First-principles data

At the PBE+D3 level, a 2D slab of Ca2SnSe6O (remark: doubtful) shows an ionization energy of 6.0 eV.

According to DFT-PBEsol, RuRh (space group No. 166) has a density of 12.63 g/cm³, a mean distance to the nearest neighbour of 2.660 Å, a lattice constant a of 2.660 Å, a lattice constant c of 13.13 Å and a mean distance from the Rh site to its 12 nearest neighbours of 2.667 Å.